Calculated properties

Task: estimate the TASK result for the oxygen-vacancy–nitrogen complex near the interface of o-HfO2(100) grown on a-SiO2 (in orthorhombic HfO2, 0.7 Å from interface 1) (remark: one site in one model; the same calculation in HSE06 missed its lab check).
Answer: thermodynamic transition level (+2/+1) with respect to the valence band maximum of orthorhombic HfO2 1.75 eV, thermodynamic transition level (+1/0) with respect to the valence band maximum of orthorhombic HfO2 1.74 eV and thermodynamic transition level (0/-1) with respect to the valence band maximum of orthorhombic HfO2 2.22 eV